DFT results

At the GGA-PBEsol level, the BeNaP(112̄0) surface in P6₃/mmc, no. 194 (thickness t = 5.5 Å) shows an E_vac − E_CBM of 3.20 eV.
According to HSE, the AlBi₂ScO₆(010) surface in P2₁/c, no. 14 (thickness t = 8.4 Å) has a theoretical direct band gap of 3.437 eV.
At the r²SCAN level, Lu substituting for Sn in Mn3Sn in P63/mmc (1 in 6) (remark: doubtful: the cell isn't fully relaxed) shows a D(E) averaged from about 0.4 eV below to about 0.4 eV above EF of 0.713 states/eV per atom, a spin polarization P close to the Fermi level of -43.78 %, a total magnetization of the cell of 64.98 Bohr magnetons and a largest on-site spin moment of 3.732 Bohr magnetons.
At the r²SCAN+rVV10 level, a neutral vacancy on the Se sublattice in FeRbSe₂ in C2/c, no. 15 (supercell size: 32 atoms, reference: pure elements) (remark: doubtful: it includes the strain energy of another functional's geometry) shows an E_f of 2.12 eV.
According to r²SCAN, Al₃Ga₂Zn₂ in C2/m, no. 12 has a lattice parameter a of 12.37 angstrom, a b-axis lattice constant of 2.888 angstrom, a lattice constant c of 6.668 angstrom, a ρ_calc of 5.234 g/cm^3, a ⟨dNN⟩ of 2.742 angstrom and a lattice parameter β (conventional cell) of 110.7 degrees.
According to HSE, the Co₅Se₈(001) surface in F4̄3m, no. 216 (thickness t = 9.7 Å) has a theoretical E_gap of 0.00 eV.
At the r²SCAN level, the anti-CdCl2-type yttrium hypocarbide(101̄1) surface (thickness t = 15.2 Å) shows a ⟨dNN⟩ of 2.426 angstrom, a film thickness t from the outermost nuclear positions of 13.83 angstrom and a shortest interatomic distance d_min of 2.341 angstrom.
According to r²SCAN, S substituting for N (site 1 of 3) in Ti4CrC2N3 in R3m (1 in 12) has a lattice parameter a of 3.045 angstrom, a lattice constant c of 36.98 angstrom, a mean dopant–neighbour distance over the 6 closest atoms of 2.296 angstrom and a lattice volume change on a per-atom basis of 2.863 %.
At the GGA-PBEsol level, a (010) film of Fe2Zr3Si4 (about 8 Å thick (on the ordered crystal's own axes), with Mn for the outermost Fe) shows an electron work function of 4.37 eV.
At the LDA level, the Al₈RhIr₂(001) surface in Immm, no. 71 (thickness t = 17.1 Å) shows a D(E) averaged from about 0.2 eV below to about 0.2 eV above EF of 0.319 states/eV per atom.
According to HSE12, the (010) surface of CaAgSb in Pnma (9.1 Å film) has a valence band maximum below the vacuum level of 3.96 eV.
According to MS1, Sr3In7Ga4 in P-1 has a D(E) averaged from about 0.4 eV below to about 0.4 eV above EF of 0.349 states/eV per atom.
According to HSE, a substitutional Sb impurity at the Ge site (4-fold site) in IrBaGe₃ in I4mm, no. 107 (on 1 of 15 sublattice sites) has a substitution energy of -0.20 eV.
At the GGA-PBEsol level, Ag2PbBr4 in C2/m shows a theoretical E_gap of 2.30 eV.
At the PET-OMat-S (machine-learned potential) level, a neutral vacancy on the Mo sublattice in TaMo₂TiS₈ in P6̄m2, no. 187 (supercell size: 36 atoms, reference: pure elements) (remark: doubtful: it includes the strain energy of another functional's geometry) shows an E_f of 5.87 eV.
At the r²SCAN+rVV10 level, a slab model of the (001) surface of Ta₃GeSi₅ (t_film ≈ 13 Å, surface ∥ parent {0001}_hex, Ga replacing the outermost Si) shows a D(E) averaged from about 0.2 eV below to about 0.2 eV above EF of 0.419 states/eV per atom.